Simulation summary

Crystal	System	Theory	Remark	lg θ$_{eq}$ for molecular adsorption at 250 °C, with no reactions considered
Cu$_2$O(100) surface bearing 5.6 bridging OH groups per nm², representing the native oxide of copper	bis(ethylcyclopentadienyl)ruthenium adsorbed on a full inhibitor layer of ethanol (bound by EtOH + OH* → C2H5O* + H2O; 5.6 per nm²), 1.43 nm² cell, gas at 10 Pa	transition-state theory on r2SCAN+rVV10	not checked against measurements; with estimated vibrations	-9.8
bare (111) face of copper	tricarbonyl(2,3-dimethylbutadiene)ruthenium adsorbed on a full inhibitor layer of aniline (bound by aniline → C6H6N* + ½ H2; 5.4 per nm²), less one molecule per cell,, 1.48 nm² cell, gas at 10 Pa	transition-state theory on optB88-vdW//r2SCAN+rVV10	not checked against measurements; with estimated vibrations	-8.9